Computed values

| compound | symmetry | functional | unscreened plasma energy of free electrons [eV] | least unscreened plasma energy over polarisations [eV] | lowest plasmon [eV] | plasmonic quality −ε1/ε2 at 633 nm | sunlight absorbed by an opaque piece [%] | daylight through a 10 nm film [%] |
|---|---|---|---|---|---|---|---|---|
| tetragonal Ga₅AuSc | P4/mmm | DFT (r2SCAN) | 6.01 | 4.48 | 14.15 | 0.32 | 30 | 16 |
| BaCu4As3 | P4/mmm | DFT (r2SCAN) | 4.37 | 3.37 | 13.31 | 0.55 | 48 | 62 |